Simulation summary

formula & symmetry & system & method & remark & result \\
\hline
ordered Ge0.25Si0.75 & No. 115 & Pd at an interstitial site (Pd_i), an ordered alloy & DD-RSH-CAM & - & distance from the Pd atom to its nearest neighbour, Si (charge 0) 2.42 Å \\
Sn(OtBu)4 adsorbed on bare Cu(111) & - & coverage 0.67 per nm², reacted: split into SnC12H27O3 (on Cu) and C4H9O (on Cu), 1 Sn-O bond opened & rev-vdW-DF2 & the same calculation in r2SCAN+rVV10 missed its lab check; other products may be lower & reactive adsorption energy from the gas (negative if exothermic) -2.78 eV \\
gas-phase reaction RhCp(CO)(PF3) → RhCp(PF3) + CO & - & - & a collision-limit estimate on PBE0-D3(BJ) & not checked against measurements; a ground state's spin is unsure & log10 of an upper bound on the high-pressure rate constant in s⁻¹ (200 °C) -9.2; log10 of an upper bound on the high-pressure rate constant in s⁻¹ (300 °C) -4.5; log10 of an upper bound on the high-pressure rate constant in s⁻¹ (400 °C) -1.1 \\
the aqueous cleavage of the Si-N bond of Si(NH2)3-NHSiH3 (a cluster model of silicon nitride) by HF2⁻ with NH4⁺ & - & 3 further explicit waters, etchant at 1 mol/L, its parts already together, associative path & ωB97M-V/C-PCM//B3LYP-D4 & this method missed its lab check; in ωB97M-V/SMD it lies below a neighboring minimum, so is no barrier from that side & Gibbs energy of the second transition state relative to the separated reactants (H transfer, 25 °C) 7.3 kJ/mol; Gibbs energy of the fourth transition state relative to the separated reactants (Si-N breaks, 25 °C) 15.1 kJ/mol \\